We ran PET-OMAD-S (machine-learned potential) on the (110) surface of LiI (Fm-3m) (6.4 Å film) and found that its E$_{surf}$ is 0.26 J/m^2. We ran GGA-PBE on a CuAuTi$_{2}$(110) slab (P4mm) (6.8-Å-thick slab) (remark: doubtful: it includes the strain energy of another functional's geometry) and found that its E$_{surf}$ is 1.64 J/m^2. When a BiSrBa(100) slab (Imm2) (5.1-Å-thick slab) is calculated with PBE+D3 (remark: doubtful: it includes the strain energy of another functional's geometry), the E$_{surf}$ is 0.59 J/m^2. When a B20 RuSi(001) slab (16.6-Å-thick slab) is calculated with r2SCAN+D3(BJ)-ATM, the E$_{surf}$ is 2.55 J/m^2.